Computed values

Crystal & Symmetry & Functional & Result \\
\hline
LiUI₄Br₂ & #12 & r2SCAN+rVV10 & computed minimum direct energy gap 1.33 eV; computed E_g (with SOC) 1.17 eV \\
nickel technetium oxide (NiTc₂O₈) & #164 & HSE06 & computed minimum direct energy gap 4.21 eV \\
K₂CuSbCl₆ & #1 & r2SCAN+rVV10 & computed minimum direct energy gap 2.14 eV; computed E_g (with SOC) 1.91 eV \\
TlIO₃ & #160 & HSE06 & computed minimum direct energy gap 3.80 eV; computed E_g (with SOC) 3.54 eV; computed direct band gap with SOC 3.55 eV \\
MgCrF5 & P212121 & HSE06 & computed minimum direct energy gap 5.35 eV \\
CsRbSiO₂S & #12 & HSE06 & computed minimum direct energy gap 4.82 eV; computed E_g (with SOC) 4.79 eV \\
strontium titanium niobium oxide (Sr₄Ti₃Nb₂O₁₅) & #166 & HSE06 & computed minimum direct energy gap 3.19 eV; computed E_g (with SOC) 3.10 eV \\
V₄O₇F₅ & #1 & r2SCAN+U & computed minimum direct energy gap 1.33 eV \\
barium gold phosphide (BaAu₂P₄) & #70 & GW (G₀W₀@r2SCAN) & computed minimum direct energy gap 1.17 eV; spectral weight of the quasiparticle peak at the VBM 0.77; QP renormalization factor Z_CBM 0.79; computed E_g (with SOC) 0.82 eV; computed direct band gap with SOC 1.21 eV \\
potassium magnesium cadmium fluoride (K₃Mg₂CdF₉) & #164 & HSE06 & computed minimum direct energy gap 7.74 eV; computed E_g (with SOC) 7.67 eV \\
SrPdIO₆ & #5 & r²SCAN & computed minimum direct energy gap 1.10 eV; computed E_g (with SOC) 1.00 eV \\
barium magnesium hafnium selenide (Ba₂MgHfSe₅) & #36 & HSE06 & computed minimum direct energy gap 1.72 eV; computed E_g (with SOC) 1.50 eV; computed direct band gap with SOC 1.59 eV \\
lithium scandium chloride (LiSc₂Cl₆) & #146 & r²SCAN & computed minimum direct energy gap 1.06 eV \\
Fe3Br8 & C2/m & HSE06 & computed minimum direct energy gap 2.74 eV \\
C₆H₁₈CaN₂O₇ & #15 & HSE06 & computed minimum direct energy gap 6.50 eV; computed E_g (with SOC) 6.50 eV \\
AcBi₂O₄Br & #123 & r²SCAN & computed minimum direct energy gap 2.08 eV; computed E_g (with SOC) 1.32 eV \\
MnN₂Br₂ & #12 & HSE06 & computed minimum direct energy gap 4.70 eV \\
strontium nickel phosphide (Sr₃NiP₂) & #62 & HSE06 & computed minimum direct energy gap 0.56 eV; computed E_g (with SOC) 0.56 eV; computed direct band gap with SOC 0.56 eV \\
C3H6N8Na2O4 & P-1 & HSE06 & computed minimum direct energy gap 4.45 eV; computed E_g (with SOC) 4.36 eV \\
gallium tin iodide (Ga₂SnI₈) & #12 & r2SCAN+rVV10 & computed minimum direct energy gap 2.28 eV; computed E_g (with SOC) 1.95 eV \\
barium actinium iridium oxide (Ba₂AcIrO₆) & #12 & HSE06 & computed minimum direct energy gap 1.38 eV \\
C₁₃H₁₃ClCuN₂O₂ & #2 & r2SCAN+rVV10 & computed minimum direct energy gap 1.48 eV \\
Cu(H₂PO₂)₂ & #14 & HSE06 & computed minimum direct energy gap 4.67 eV \\
C-type FeP₃O₉ & - & HSE06 & computed minimum direct energy gap 4.27 eV \\